DFT results

1. Ca2CuF8 (C2/m): HSE computed band gap 1.17 eV
2. AuIn2 (Fm-3m), +0.75% [111] uniaxial strain: GGA-PBEsol density of states within about 0.2 eV of the Fermi level 0.344 states/eV per atom, mean Fermi velocity 11.57 10⁵ m/s, energy relative to the unstrained cell 0.086 meV/atom, uniaxial stress, positive in tension 0.321 GPa
3. TiPtTe4 (P2/m): r²SCAN+D3(BJ) density of states within about 0.2 eV of the Fermi level 0.512 states/eV per atom
4. YFeCo (Imma): r²SCAN density of states within about 0.2 eV of the Fermi level 0.503 states/eV per atom, spin polarisation near the Fermi level -38.10 %, largest spin moment on one atom 2.640 μB
5. L12 NbCo3 (Pm-3m): LDA+SOC density of states within about 0.2 eV of the Fermi level 1.064 states/eV per atom, mean Fermi velocity 2.521 10⁵ m/s
6. Pt3Mn4 (R3), at a pressure of 20 GPa: GGA-PBEsol (remark: not the ground state; doubtful: the cells may be in different spin or electronic states, so their differences needn't come from the stated change) lattice constant a 6.744 Å, lattice constant c 6.268 Å, density 16.24 g/cm³, mean distance to the nearest neighbour 2.424 Å, shortest distance from Pt to its first shell of neighbours 2.487 Å, longest distance from Pt to its first shell of neighbours 2.701 Å
7. CaIn2Sb (P4/mmm), at a pressure of 3 GPa: HSE volume 25.4 Å³/atom
8. RbIrS2 (P-3m1): GGA-PBEsol elastic constant C13 39.76 GPa, elastic constant C33 118.2 GPa, elastic constant C44 31.73 GPa, Poisson's ratio (Hill average) 0.274, longitudinal speed of sound in a polycrystal 4.435 km/s, transverse speed of sound in a polycrystal 2.473 km/s
9. WRu6Ti5 (Cmmm): r²SCAN+D3(BJ) computed band gap 0.00 eV
10. Fe3Co3Pt2 (Fmmm), ε_biax = -0.75% in the (010) plane: r²SCAN (remark: doubtful: it relaxed to a cell whose proportions differ from the given one's by over 8%) volume 12.6 Å³/atom
11. Ba2MnS4 (Fmmm): r²SCAN (remark: not the ground state) density 4.388 g/cm³, mean distance to the nearest neighbour 2.604 Å, lattice constant a 6.680 Å, lattice constant b 6.681 Å, lattice constant c 15.53 Å, mean distance from the S site to its first shell of neighbours 2.382 Å
12. Mg2SiGeP2As2 (P1), P1 configuration, 58% heteroatomic pairs: HSE density 3.317 g/cm³, mean distance to the nearest neighbour 2.360 Å, lattice constant a 6.705 Å, lattice constant b 6.751 Å, lattice constant c 8.245 Å
13. CsInMo2O8 (P-3m1), uniaxial strain ∥ [11-20]: +2.4%, transverse dimensions constant: GGA-PBEsol (remark: doubtful) hole mass (harmonic mean over directions) 3.436 m_e
14. Cs2Rb2TeSe (P2_1/m): MACE-MPA-0+D3(BJ) (machine-learned potential) formation energy -1.06 eV/atom
15. VIn3O6 (R3), AFM, alternating (10-10) planes: mBEEF largest spin moment on one atom 1.889 μB
16. C6H5IN2 (P-1): r²SCAN+D4 volume 13.4 Å³/atom
17. Cu4Ca2SiGeS8 (Amm2): SevenNet-l3i5 (machine-learned potential) formation energy -0.80 eV/atom
18. Zr2Fe2In (P4/mbm): GGA-PBEsol density 7.998 g/cm³, mean distance to the nearest neighbour 2.539 Å, lattice constant a 7.082 Å, lattice constant c 3.386 Å, mean distance from the Zr site to its 6 nearest neighbours 2.705 Å
19. TiMoCN (R3m): MS-PBEl volume 10.0 Å³/atom
20. Sn4SiC3 (R3m): HSE density of states within about 0.2 eV of the Fermi level 0.278 states/eV per atom
21. AuCuIn2Pb4 (P3m1): PET-MAD-S 1.6 (machine-learned potential) lowest optical phonon at the zone centre (negative if imaginary) 34.55 cm⁻¹
22. Na2SeO4 (Cmcm), uniaxial strain ∥ [010]: +1.5%, transverse dimensions constant: HSE06@PBE computed band gap 5.45 eV
23. Si2H7NS (Cc), ε_biax = +1.5% in the (001) plane: r²SCAN+rVV10 computed band gap 3.31 eV
24. 36H-SiC, [0001]–[11-20] shear strain: +2.25%: HSE mean distance to the nearest neighbour 1.875 Å, shortest distance from C to its first shell of neighbours 1.875 Å, longest distance from C to its first shell of neighbours 1.891 Å